We ran optB86b-vdW on r2SCAN geometries on Be migration by the vacancy mechanism in TiN (space group Fm-3m) (on Ti's site, paired with a vacancy of Ti) (remark: not checked against measurements) and found that its vacancy–solute binding energy, positive for attraction is 0.10 eV.